monoclinic LiAuF₄ [C2/c], substitutional Eu on the Li site; r2SCAN with HSE06 band edges; zero phonon line (electron capture at charge +2) 2.67 eV; relaxation energy (electron capture at charge +2) 0.45 eV; mean phonon energy (electron capture at charge +2) 55 meV; lower bound on the Huang Rhys factor (electron capture at charge +2) 8.2; classical barrier to nonradiative capture (electron capture at charge +2) 2.73 eV; emission peak if radiative (electron capture at charge +2) 2.22 eV
monoclinic AlNbO₄, Al interstitial; r2SCAN with HSE06 band edges; zero phonon line (hole capture at charge +2) 3.52 eV; relaxation energy (hole capture at charge +2) 0.81 eV; mean phonon energy (hole capture at charge +2) 94 meV; classical barrier to nonradiative capture (hole capture at charge +2) 2.26 eV; emission peak if radiative (hole capture at charge +2) 2.71 eV; emission width at 300 K (hole capture at charge +2) 0.67 eV